{"compound": "trigonal Al₅InAs₆", "space_group": "P-31m", "method": "DFT-PBEsol", "heat of formation [eV atom⁻¹]": -0.19}
{"compound": "rhombohedral Y₂LuAlS₆", "space_group": "R3", "method": "DFT (LDA)", "heat of formation [eV atom⁻¹]": -1.90}